Task: estimate the r2SCAN, with a whole hole result for MgAl$_{14}$O$_{18}$(NO$_{3}$)$_{2}$(OH)$_{6}$ in P$\bar{1}$ (element: N, hole: whole).
Answer: energy of the first inflection in the nitrogen K-edge XANES in the full core-hole (FCH) approximation 404.4 eV, full-core-hole first-peak position in N 1s XAS 404.8 eV, full-core-hole (FCH) N 1s photoabsorption cross section at the lowest-energy peak 5.875 Mb and energy of the strongest N K-edge peak (full core hole) 404.8 eV